ordered Na0.75Li0.25HSe in P1, no. 1
functional: DFT (PBEsol)
εs: 5.5

ordered Mg0.2Zn0.8Se0.8Te0.2 in Imm2, no. 44
functional: DFT (PBEsol)
remark: doubtful
εs: 10.1